{"formula": "TaWTe₄", "sg": "P6̄m2, #187", "case": "-1% equibiaxial strain in (0001)", "xc": "LDA", "near-Fermi-level density of states (DOS, window half-width ≈ 0.2 eV) [states/eV per atom]": 0.576, "energy difference ΔE with respect to the unstrained lattice [meV/atom]": 2.978, "average in-plane stress (tensile positive) [GPa]": -1.820}
{"formula": "HfPtSe₄", "sg": "C2/m, #12", "case": "biaxially strained by -2.4% in the (100) plane, cell otherwise fixed", "xc": "r2SCAN+D3(BJ)", "near-Fermi-level density of states (DOS, window half-width ≈ 0.2 eV) [states/eV per atom]": 0.069, "energy difference ΔE with respect to the unstrained lattice [meV/atom]": 12.51, "average in-plane stress (tensile positive) [GPa]": -3.561}